(111)-oriented Y3Al surface in Pm-3m, film 5.4 angstroms in thickness
functional: DFT-LDA
remark: doubtful
density of states within about 0.2 eV of the Fermi energy: 1.833 states/eV per atom

Hg2AsCl2 in C2/m, neutral vacant As site (site 2 of 2), 40-site supercell, all Δμ = 0 relative to the elemental phases
functional: r2SCAN+D3(BJ)
remark: doubtful: it includes the strain energy of another functional's geometry
E_f: 2.08 eV

Ca4Zr3TaN8 in R-3m, P incorporated on the N sublattice (next to 3 Ca and 3 Zr), on 1 of 16 sublattice sites
functional: r2SCAN meta-GGA
density of states within about 0.4 eV of the Fermi energy: 0.140 states/eV per atom

Ti4BN2 in Cmcm
functional: MVS
density of states within about 0.4 eV of the Fermi energy: 0.434 states/eV per atom

Co5Ag3 in P3m1
functional: DFT (PBEsol)
density of states within about 0.4 eV of the Fermi energy: 0.921 states/eV per atom
spin polarization around the Fermi energy: -63.54 %
maximum atom-resolved spin moment: 1.742 Bohr magnetons

SrLaPSe in R3m, neutral Sr interstitial, 28-atom cell, from the pure elements
functional: HSE06 hybrid DFT
remark: doubtful: it includes the strain energy of another functional's geometry
E_f: 3.82 eV

InGaPAs in Pmm2, (010) surface, 10.2 Å film
functional: HSE06 hybrid DFT
computed direct band gap: 1.499 eV

LaNiAs2 in P4/nmm
functional: BLYP
density of states within about 0.2 eV of the Fermi energy: 0.764 states/eV per atom